Computed values

According to PBEsol, CuIn2 intermetallic (Fm-3m) has a density of states within about 0.4 eV of the Fermi level of 0.325 states/eV per atom.

According to HSE06, a substitutional Ge impurity at the B site (GeB) in LiBaBO3 (P2_1/c) (1 in 8) has a lattice constant a of 6.627 Å, a lattice constant b of 7.128 Å, a lattice constant c of 7.629 Å, a mean distance from the doped site to its 3 nearest neighbours of 1.747 Å and a change in volume per atom of 3.663 %.

At the LDA level, the (001) face of LaZn2In intermetallic (Pmma) (23.0 Å film) shows a work function of 3.73 eV.

According to LDA, Zr3S3Se2Te (P3m1) (remark: doubtful) has a density of states within about 0.4 eV of the Fermi level of 0.201 states/eV per atom.

At the HSE06 level, PdZrSb2 (P4/nmm) shows a theoretical band gap of 0.00 eV.

According to r2SCAN, Th2NBiS (I-4m2) has a volume of 25.4 Å³ per atom.

At the vdW-DF2 level, a (10-10) film of Zr3Mn3Ge2Si (about 11 Å thick (on the ordered crystal's own axes), with Pb for the outermost Ge) shows a work function of 3.69 eV.

According to r2SCAN+SOC, the yttrium bismuth sulfide Y5Bi4S (I4/m) (remark: doubtful: it includes the strain energy of another functional's geometry) has a formation energy of -1.30 eV per atom.

According to HSE12s, the (010) face of ordered In0.2Ga0.8As (Cm) (4.1 Å film) has a theoretical smallest direct gap of 2.387 eV. When In0.2Ga0.8As (alloy, F-43m) is measured, the band gap is 1.13 eV (film, 300 K, direct; epitaxial single crystal on (100) GaAs, n = 1e17-1e18 cm-3, electroreflectance).

According to rMS-RPBEl, Sn substituting for Ta (site 2 of 2) in 6R-TaSe2 (R3m) (1 in 8) (remark: doubtful: it includes the strain energy of another functional's geometry) has a substitution energy of 3.15 eV.

At the HSE12s level, the mercury thallium tin iodide HgTl2SnI4 (C2/m) shows a theoretical band gap of 2.25 eV.

According to HSE06, a substitutional P impurity at the S site (PS) (4-fold site) in magnesium tantalum sulfide MgTa2S4 (Imm2) (1 in 20) has a theoretical widest gap near the Fermi level of 0.365 eV and a theoretical gap between filled and empty levels of 0.000 eV.

At the MS0 level, the (010) face of Sr3Zn3Ga intermetallic (P-1) (11.1 Å film) shows a density of states within about 0.2 eV of the Fermi level of 0.681 states/eV per atom.

According to PBEsol, the (010) face of scandium gallium telluride Sc2GaTe (Cmcm) (11.0 Å film) has a theoretical band gap of 0.00 eV.

According to r2SCAN, Ba3In2O5Se (P4/mmm) has a volume of 19.0 Å³ per atom.

At the PBEsol level, Sr3Pt intermetallic (R-3c) shows a density of states within about 0.4 eV of the Fermi level of 0.672 states/eV per atom.

According to optB86b-vdW, a substitutional Yb impurity at the Ca site (YbCa) (site 1 of 2) in ordered CaIn0.5Ga0.5N (P4mm) (1 in 8) (remark: doubtful: it includes the strain energy of another functional's geometry) has a substitution energy of -0.45 eV.

At the HLE16 level, the lead telluride PbTe2 (Pa-3) shows a theoretical band gap of 0.95 eV.

At the HSE06 level, a substitutional Se impurity at the S site (SeS) (site 2 of 2) in Y6SbP2S3 (P-1) (1 in 9) shows a substitution energy of 0.28 eV.

At the PBEsol level, V4HfTiO10 (Amm2) shows a density of states within about 0.4 eV of the Fermi level of 0.622 states/eV per atom, a spin polarisation near the Fermi level of 95.53 % and a largest spin moment on one atom of 1.498 μB.

According to BEEF-vdW, H substituting for O (site 2 of 5) in Li4MoO5 (P-1) (1 in 20) has a net spin moment of the cell of 0.999 μB.

At the HSE06 level, the (11-20) face of scandium telluride Sc2Te3 (R-3) (10.6 Å film) shows an ionization energy of 5.96 eV.

At the PBEsol level, a (10-11) film of cobalt telluride Co5Te6 (about 11 Å thick, with S for the outermost Te) shows a density of states within about 0.2 eV of the Fermi level of 0.844 states/eV per atom.

According to OFR2, Ni6Co3Cu2Al intermetallic (Immm) has a magnetic moment of 0.62 μB per atom.